Computed values

Compound & System & Functional & Remark & Result \\
\hline
interstitial H in amorphous In-W-O with an In/W atomic ratio of 5/1 & 165-atom model no. 4 & DD-PBE0 + transition-state theory with r2SCAN prefactors & a learned potential made the glass; the activation energy is too high, to judge by measurements on In-Ga-Zn oxides & log10 of the defect's diffusivity in cm²/s (charge +1, at 100 °C) -19.2; log10 of the defect's diffusivity in cm²/s (charge +1, at 200 °C) -15.5; log10 of the defect's diffusivity in cm²/s (charge +1, at 300 °C) -13.0; log10 of the defect's diffusivity in cm²/s (charge +1, at 400 °C) -11.3 \\
H interstitial in amorphous In-W-Zn-O (In:W:Zn = 3:1:2) & 155-atom model no. 5 & HSE06 (relaxed in HSE06) + transition-state theory with r2SCAN prefactors & a learned potential made the glass; the activation energy is too high, to judge by measurements on In-Ga-Zn oxides & log10 of the defect's diffusivity in cm²/s (charge +1, at 100 °C) -17.9; log10 of the defect's diffusivity in cm²/s (charge +1, at 200 °C) -14.5; log10 of the defect's diffusivity in cm²/s (charge +1, at 300 °C) -12.3; log10 of the defect's diffusivity in cm²/s (charge +1, at 400 °C) -10.8 \\
an O vacancy in amorphous In-Ga-Zn oxide (In:Ga:Zn = 10:1:1) & mean over samples & HISS + transition-state theory with r2SCAN prefactors & a learned potential made the glass; not checked against measurements & log10 of the defect's diffusivity in cm²/s (at 100 °C, Fermi level at the conduction band minimum, with trapping at charge 0) -21.0; log10 of the defect's diffusivity in cm²/s (at 200 °C, Fermi level at the conduction band minimum, with trapping at charge 0) -17.0; log10 of the defect's diffusivity in cm²/s (at 300 °C, Fermi level at the conduction band minimum, with trapping at charge 0) -14.4; log10 of the defect's diffusivity in cm²/s (at 400 °C, Fermi level at the conduction band minimum, with trapping at charge 0) -12.5 \\
interstitial H in amorphous In-Al-Zn oxide (In:Al:Zn = 3:1:2) & mean over samples & HISS + transition-state theory with r2SCAN prefactors & a learned potential made the glass; the activation energy is too high, to judge by measurements on In-Ga-Zn oxides & log10 of the defect's diffusivity in cm²/s (at 100 °C, Fermi level at the conduction band minimum, with trapping at charge -1) -19.4; log10 of the defect's diffusivity in cm²/s (at 200 °C, Fermi level at the conduction band minimum, with trapping at charge -1) -15.5; log10 of the defect's diffusivity in cm²/s (at 300 °C, Fermi level at the conduction band minimum, with trapping at charge -1) -13.0; log10 of the defect's diffusivity in cm²/s (at 400 °C, Fermi level at the conduction band minimum, with trapping at charge -1) -11.3 \\
interstitial H in amorphous In-Ga oxide (In:Ga = 1:1) & 180-atom sample no. 4 & HSE06 (relaxed in HSE06) + transition-state theory with r2SCAN prefactors & a learned potential made the glass; the activation energy is too high, to judge by measurements & log10 of the defect's diffusivity in cm²/s (at 100 °C, Fermi level at the conduction band minimum, with trapping at charge -1) -17.9; log10 of the defect's diffusivity in cm²/s (at 200 °C, Fermi level at the conduction band minimum, with trapping at charge -1) -14.4 \\
H interstitial in amorphous In-Ga-Mg-O (In:Ga:Mg = 1:1:1) & 154-atom model no. 4 & r2SCAN + transition-state theory & a learned potential made the glass; the activation energy is too high, to judge by measurements on In-Ga-Zn oxides & log10 of the defect's diffusivity in cm²/s (charge +1, at 100 °C) -19.6; log10 of the defect's diffusivity in cm²/s (charge +1, at 200 °C) -15.6; log10 of the defect's diffusivity in cm²/s (charge +1, at 300 °C) -13.0; log10 of the defect's diffusivity in cm²/s (charge +1, at 400 °C) -11.1 \\